We ran r2SCAN on ScSi2 [Cmcm] and found that its density is 3.32 g/cm³, its energy above competing phases is 73 meV/atom, its cohesive energy is 4.96 eV/atom and its states at Fermi level is 0.35 per eV per atom.

We ran r²SCAN+rVV10, against HSE06's band edges on an interstitial Ni atom in stannite Cu2CdSnTe4 and found that its defect's donor level, below the conduction-band bottom is 0.22 eV and its defect's deepest level, from the nearer band edge is 0.22 eV.

When NdRhGe2 [Cmcm] is calculated with r2SCAN, the density is 8.14 g/cm³, the energy above competing phases is -4 meV/atom and the states at Fermi level is 0.45 per eV per atom.

When ScCu4Al [No. 65] (element: Sc) is calculated with r²SCAN, harmonic, the root-mean-square displacement of Sc along one axis at 298 K by r2SCAN is 0.101 Å.

When CsCl-type AuZn(110) surface is calculated with RPBE, the adsorption energy of OH by RPBE is 0.25 eV, the adsorption energy of Cl by RPBE is -0.44 eV and the adsorption energy of Cl less that of OH by RPBE is -0.685 eV.

When Ag2HfTe3 [No. 12] is calculated with a learned potential, at 300 K with vibrations, on a structure that the potential relaxed and DFT didn't, the volume at 300 K with vibrations by a learned potential is 27.34 Å³ per atom.

We ran r2SCAN on PrCoC2 [No. 9] and found that its volume is 13.2 Å³ per atom.

When BaAgP [P63/mmc] is calculated with r2SCAN, the shear modulus is 36 GPa and the Young's modulus is 88 GPa.